Within r2SCAN, ScRhF6 [R-3] is found to have a hole effective mass in the ab plane of 22 m_0 and a m_h* along c of 9.6 m_0. Within r²SCAN+rVV10, SrCaHgP2 [Cmc2_1] is found to have a m_h* along a of 0.15 m_0, a hole effective mass along [010] of 0.53 m_0 and a m_h* along c of 0.96 m_0.